{"formula": "Mn2Sb2O7", "sg": "P3121", "case": "121Sb Mössbauer spectrum", "xc": "r²SCAN", "average Mössbauer isomer shift (IS) referenced to InSb [mm/s]": 8.49}
{"formula": "Sb2O3", "sg": "P212121", "case": "121Sb Mössbauer spectrum", "xc": "r²SCAN", "average Mössbauer isomer shift (IS) referenced to InSb [mm/s]": -3.64}
{"formula": "CaLaFeSbO₆", "sg": "P1", "case": "antimony-121 Mössbauer spectra", "xc": "r²SCAN", "average Mössbauer isomer shift (IS) referenced to InSb [mm/s]": 7.75}
{"formula": "ZnSn₃Sb₄", "sg": "R3m", "case": "antimony-121 Mössbauer spectra", "xc": "r2SCAN+rVV10", "average Mössbauer isomer shift (IS) referenced to InSb [mm/s]": -0.71}